K-doped monoclinic Hf0.5Zr0.5O2 (P21/c) with K on 6.25% of cation sites and charge-compensating vacancies on 4.69% of O sites, fully relaxed Hf15Zr15K2O61 supercell, one special quasi-random structure by r2SCAN+rVV10 => average AIM (Bader) charge of K 0.82 e, average AIM (Bader) charge of Hf 2.71 e, average AIM (Bader) charge of Zr 2.67 e, average AIM (Bader) charge of O -1.35 e